With r2SCAN, we obtain for a carbon interstitial in ditantalum nitride [P-31m] (another low site, C next to 6 Ta, host N displaced off the lattice sites, 2.14 Å from the nearest ideal Ta site) (remark: not checked against measurements; the lowest interstitial has a host atom off its site, which may take a high barrier to reach) a relative energy (above r2SCAN's most stable site, which has C next to 6 Ta, host N displaced off the lattice sites; without zero-point energy) of 0.07 eV.
With DD-RSH-CAM, we obtain for potassium on the scandium site in cubic scandia [Ia-3] (on the 8a site with 6 O neighbours at a mean 2.12 Å) (remark: a charge may not be stable; the host's gap may be too wide) a transition level above valence band (+2/+1) of 1.44 eV, a transition level below conduction band (+2/+1) of 5.84 eV, a transition level above valence band (+1/0) of 1.66 eV, a transition level below conduction band (+1/0) of 5.62 eV, a transition level above valence band (0/-1) of 2.00 eV and a transition level below conduction band (0/-1) of 5.28 eV.
With r2SCAN+rVV10, we obtain for the ligand transfer F* + SiBr4 → Br* + SiFBr3, which hands Br to a top Al atom (originally bonded to 5 F) on α-AlF3(01-12) at its fivefold site (1.92 nm² cell) (remark: the ligand ends on another atom) a zero-point correction to the reaction energy (from the separated reactants to the separated products) of 0.00 eV.
Calculations on the reaction Ta(N(CH3)2)5(g) + 2 SiH3N(CH3)2(g) → TaSi2(s) + 7 CH3NCH2(g) + 13/2 H2(g) with r2SCAN+rVV10//rev-vdW-DF2 (remark: this method missed its lab check, putting depositions too far uphill) yield an electronic reaction energy of 9.28 eV, a reaction free energy with each gas at 1 bar (200 °C) of 0.90 eV, a reaction free energy with each gas at 1 bar (300 °C) of -0.56 eV and a reaction free energy with each gas at 1 bar (400 °C) of -2.04 eV.
Calculations on a near-interface O vacancy in a-Al2O3/β-Ga2O3(-201) (1.4 Å into the amorphous Al2O3 from interface 1, at a site bonded to 3 Al) with HSE06 (remark: one site in one model; a metastable level; this method missed its lab check) yield a transition level above valence band of β-Ga2O3 (+1/0) of 3.50 eV, a transition level below conduction band of β-Ga2O3 (+1/0) of 0.70 eV, a transition level above valence band of amorphous Al2O3 (+1/0) of 2.82 eV and a transition level below conduction band of amorphous Al2O3 (+1/0) of 2.62 eV.
Calculations on perovskite-type CaTiO3 in which sodium replaces 2 of the calcium atoms and tantalum replaces 2 of the titanium atoms in 8 formula units (one quasi-random cell, stress-free, space group P1, pseudocubic axes a ≤ b ≤ c) with r2SCAN+rVV10 (remark: not checked against measurements; the perovskite cell's tilts and polarity may come from its cation order) yield a mean bond angle at the anions that join octahedra of 154.2 degrees and a largest deviation of a cell angle from 90° of 1.0 degrees.
With r2SCAN, we obtain for an ordered alloy with selenium at a site fraction x = 1/16 on the silicon sublattice of silicon [Fd-3m] (neutral Si15Se cell of symmetry R3m, in shear on (111) along [11-2], other stresses relaxed) (remark: the structure may change to another form before the highest stress; the cell distorts with no load, and only one orientation of that was followed; a metastable form, as the cell has a lower one with no load) a strain energy (at 12.2% shear strain) of 29.7 meV/atom, a strain energy (at 15.8% shear strain) of 46.5 meV/atom, a strain energy (at 19.2% shear strain) of 67.0 meV/atom, a strain energy (at 22.8% shear strain) of 91.0 meV/atom, a strain energy (at 26.2% shear strain) of 118.3 meV/atom and a strain energy (at 29.8% shear strain) of 148.9 meV/atom.
Calculations on a Zn atom (bonded to 4 O; 2.78 Å from the defect) at interstitial H (charge -1; as a hydroxyl; nearest metals Zn at 2.5 Å, Zn at 2.7 Å, Zn at 2.8 Å, Zn at 2.8 Å and Ga at 3.0 Å) in amorphous mixed oxide of indium, gallium and zinc in the atomic proportions 1:1:4 with r2SCAN (remark: not checked against measurements; a learned potential made the glass; metals trap two of the electrons, and in HSE06 such forms are almost never as stable as charge +1; without the cell's charged background, about 0.2 eV higher per unit of positive charge; with the core hole its sign may differ) yield an initial-state Zn 1s binding-energy shift (relative to its element's mean in the defect-free film) of -0.09 eV and an initial-state Zn 1s binding-energy shift (relative to the same atom without the defect) of 0.10 eV.